{"formula": "thermal ALD of Ru on Ru(0001) from Ru(MeCp)2, then NH3", "case": "doses: 10 Pa for 2 s then 100 Pa for 10 s, with 5 s purges", "xc": "a mean-field microkinetic model on rev-vdW-DF2 (worse than guessing on published processes)", "remark": "this model missed its lab check; the model has no sink for the precursor's carbon, so any that stays limits growth; no growth of Ru, with solid C favoured; that may be false, as this functional puts deposition too far uphill", "net areal density of Ru atoms added per cycle at 100 °C [atoms/nm²]": 0.00, "net areal density of Ru atoms added per cycle at 200 °C [atoms/nm²]": 0.00, "net areal density of Ru atoms added per cycle at 300 °C [atoms/nm²]": 0.00}
{"formula": "thermal ALD of RuSi on Ru/Si-terminated CsCl-type RuSi(110) from Ru(dmbd)(CO)3, then Si3H8", "case": "doses: 10 Pa for 2 s then 100 Pa for 10 s, with 5 s purges, dmbd: 2,3-dimethylbutadiene", "xc": "a mean-field microkinetic model on RPBE//rev-vdW-DF2 (worse than guessing on published processes)", "remark": "this model missed its lab check; growth from the precursor alone may be false; the model has no sink for the precursor's carbon, so any that stays limits growth; no growth of RuSi; that may be false, as this functional puts deposition too far uphill", "net areal density of Ru atoms added per cycle at 100 °C [atoms/nm²]": 0.00, "net areal density of Si atoms added per cycle at 100 °C [atoms/nm²]": 0.00, "net areal density of Ru atoms added per cycle at 200 °C [atoms/nm²]": 0.00, "net areal density of Si atoms added per cycle at 200 °C [atoms/nm²]": 0.00, "net areal density of Ru atoms added per cycle at 300 °C [atoms/nm²]": 0.00, "net areal density of Si atoms added per cycle at 300 °C [atoms/nm²]": 0.00}